Computed values

- Sr₂RuMnO₆ (space group P4/mbm, tetragonal): DFT-r2SCAN largest atomic spin magnetic moment 3.186 μ_B
- CBrAs (space group R3m, rhombohedral), (0001) plane strained biaxially by -1.5%, remaining dimensions unchanged: r2SCAN+D3(BJ) (remark: doubtful) electron effective mass 1.84 m_0
- wurtzite ZnSe (space group P63mc), -2.25% uniaxial strain along [1-100]: DFT-HSE06 calculated lowest direct band-gap energy E_dir 2.312 eV, harmonic average of the effective mass of holes over crystal directions 0.361 m_0, E(ε) − E(0) 2.861 meV/atom, applied uniaxial stress (σ > 0 for tension) -1.732 GPa [observed: unstrained ZnSe (wurtzite, P63mc): band gap = 2.83 eV; unstrained ZnSe (zincblende, F-43m): hole mass = 0.6 m_e]
- t-Se, uniaxial strain ε = +4.5% along [112̄0]: r2SCAN+D3(BJ) calculated electronic band gap 1.19 eV [observed: unstrained Se (hexagonal, P3121): band gap = 1.74 eV (300 K)]
- ScMnPb (space group Pnma, orthorhombic): MVS net spin moment 0.00 Bohr magnetons per atom
- Ti₂Co₂Ag (space group P4/mbm, tetragonal): r2SCAN+rVV10 DOS within ~0.2 eV of EF 0.599 states/eV per atom
- CaTa₇O₉ (space group P4/mmm, tetragonal): DFT (LDA) (remark: doubtful: it includes the strain energy of another functional's geometry) E_form -2.61 eV/atom
- ordered AlTe₀.₅Se₀.₅ (space group P3̄m1, trigonal): rev-vdW-DF2 calculated electronic band gap 1.00 eV
- PtN₂O₂ (space group R3̄m, rhombohedral): rev-vdW-DF2 compression modulus 42 GPa
- Ti3Mo2Al (space group P4/mmm), at 4 GPa: optB88-vdW volume 15.8 Å³ per atom
- La₃Zn₄Si₂ (space group P6̄2m, hexagonal), constrained to the Sc₃Zn₄Si₂ lattice: DFT-r2SCAN DOS within ~0.2 eV of EF 0.420 states/eV per atom, polycrystalline shear modulus in the Voigt-Reuss-Hill approximation 58.84 GPa, VRH Young's modulus 159.0 GPa, stiffness matrix element C11 204.9 GPa, stiffness matrix element C12 135.3 GPa, stiffness matrix element C13 173.4 GPa
- ordered LiIn₀.₅Ga₀.₅SeTe (space group P1, triclinic): DFT-HSE06 calculated electronic band gap 1.13 eV
- Sc₂AsSe (space group Pmmn, orthorhombic): DFT-PBEsol volume 19.8 Å³ per atom
- In₃Ga₃P₂As₄ (space group P3m1, trigonal), (112̄0) plane strained biaxially by +2.4%, remaining dimensions unchanged: DFT-HSE06 calculated lowest direct band-gap energy E_dir 0.438 eV
- NaS (space group Cmce, orthorhombic): HSE03 (remark: doubtful) harmonic average of the effective mass of holes over crystal directions 1.517 m_0
- CoAl2SO8 (space group Cmmm): HSE12s net spin moment 0.08 Bohr magnetons per atom